First-principles data

Crystal & Symmetry & Method & Result \\
\hline
InW4Se8 (indium tungsten selenide) & F-43m & r2SCAN shifted to the HSE06 gap & refractive index at long wavelengths 3.37; electronic permittivity 11.4; refractive index at 589 nm 3.94; onset of direct absorption at 1 per μm 1.09 eV; calculated onset above band gap 0.18 eV; onset of direct absorption at 10 per μm 2.03 eV \\
Cs3PaTe8 & I-42m & r2SCAN+rVV10 shifted to the HSE06 gap & refractive index at long wavelengths 2.58; electronic permittivity 6.68; refractive index at 589 nm 2.91; birefringence at long wavelengths 0.459; birefringence at 589 nm 0.480; onset of direct absorption at 1 per μm 1.71 eV \\